[r²SCAN] Ir₃Co in I4/mmm (remark: doubtful): μ_orb of the most magnetic element = 0.038 Bohr magnetons
[GGA-PBEsol] IrSbTe in P2₁/c: wavenumber of the lowest-lying optical phonon at the Brillouin zone centre (negative if imaginary) = 78.25 1/cm
[r²SCAN] PbCd₂SSe₂ in Cm (remark: doubtful): direction-averaged hole mass m_h (harmonic mean) = 0.980 m0
[GGA-PBEsol] MnFePtNi in Pmmm: V/N = 12.3 Å3/atom